DFT results

compound & symmetry & case & method & result \\
\hline
CaAl2B2O7 & R32 & at 4 GPa & PBEsol & volume 13 Å³ per atom \\
Al3BP3Sb & P3m1 & - & PET-OMAD-S (machine-learned potential) & formation energy -0.1 eV per atom \\
CrIr3 & Pm-3m & - & LDA (VWN) & net magnetic moment 0.3 μB per atom \\
Sn2GeSi5 & P-42m & - & r2SCAN & mean electron effective mass 0.14 electron masses \\
HfZrV2Sn2 & Cmcm & - & r2SCAN & density 8.703 g/cm³; mean distance to the nearest neighbour 2.793 Å; lattice constant a 5.558 Å; lattice constant b 15.04 Å; lattice constant c 5.558 Å; mean distance from Hf to its 5 nearest neighbours 2.880 Å \\
InAl3As2Sb2 & R3m & - & DD-r2SCANH & theoretical band gap 1.3 eV \\
CaMg2Ag2 & I4/mmm & +1% biaxial strain in the (100) plane & HSE06 & density of states within about 0.2 eV of the Fermi level 0.401 states/eV per atom \\
Zr2SSeTe2 & P3m1 & -0.8% uniaxial strain along [11-20] & r2SCAN+D3(BJ) & mean transverse strain 0.232 % \\
Ca2Mg2Au4AlGa & C222 & -4.5% biaxial strain in the (010) plane, other dimensions held & PET-OMat-S (machine-learned potential) & energy relative to the unstrained cell 38.08 meV/atom; mean in-plane stress, positive in tension -6.876 GPa \\
MoCu3 & Pmm2 & - & PBEsol & electron-phonon coupling constant λ 0.624; electrons' mean free path at 300 K 3.798 nm \\
Cu2CrS4 & I-42m & at 8 GPa & rVV10 & lowest optical phonon at the zone centre (negative if imaginary) 93.27 cm⁻¹ \\
Ta2C & R-3m & on the lattice of Hf2C & PBEsol & density of states within about 0.2 eV of the Fermi level 0.653 states/eV per atom; mean Fermi velocity 2.897 10⁵ m/s \\
CaAu2GeS4 & I222 & - & HSE06 & theoretical smallest direct gap 2.698 eV; hole mass (harmonic mean over directions) 0.606 m_e; shear modulus (Hill average) 7.70 GPa; Young's modulus (Hill average) 19.79 GPa; Poisson's ratio (Hill average) 0.286; longitudinal speed of sound in a polycrystal 2.221 km/s \\
SrCaLa2Au & P4/mmm & on the lattice of SrCaLa2Rh & r2SCAN & mean distance to the nearest neighbour 3.080 Å; mean distance from the Au site to its 6 nearest neighbours 2.875 Å \\
Ba2Au3 & R-3m & - & HSE06 & bulk modulus 33 GPa \\
NiSe2 & P-3m1 & - & TASK & density of states within about 0.2 eV of the Fermi level 0.419 states/eV per atom; mean Fermi velocity 5.084 10⁵ m/s \\